Computed values

According to CHGNet 0.3.0 (machine-learned potential), La2Pd4Pt2Al in C2/m (+3.6% uniaxial strain along [001]) has a V/N of 20 Å^3/atom.
At the PET-MAD-S 1.6 (machine-learned potential) level, TiMoCN in R3m shows a G_H of 127.6 GPa, a Hill-averaged Young's modulus of 332.0 GPa, a stiffness matrix element C11 of 423.6 GPa, a stiffness matrix element C12 of 190.3 GPa, a stiffness matrix element C13 of 207.4 GPa and a stiffness matrix element C33 of 441.2 GPa.
According to WC, NbRu3 in I4/mmm has a calculated band gap of 0.0 eV. Measurements on NbRu3 (phase not stated) find a band gap of 0 eV (a metal, no gap).
At the vdW-DF-cx level, Ca3Ag2Zn2P4 in P-3m1, trigonal shows an electronic density of states near the Fermi level (within about 0.4 eV) of 0.097 states/eV per atom.
At the r²SCAN level, MgZnSiAl2 in I4mm (+1% uniaxial strain along [110]) shows a spectral reflectance at 589 nm of 54.95 %, an index of refraction n for 589 nm light of 5.453, an imaginary part of the refractive index at 589 nm of 2.603 and an imaginary part of the refractive index at 193 nm of 2.280.
According to BLYP, CaNiPt3S5O3 in Cm (remark: not the ground state) has a net magnetic moment μ of 0.2 μB/atom.
According to HSE06, δ-TaNi3 (+2% [100] uniaxial strain) has a calculated band gap of 0.0 eV.
According to HSE06, Ca5In4Sn in P4/mmm, tetragonal has an E_f of -0.5 eV/atom.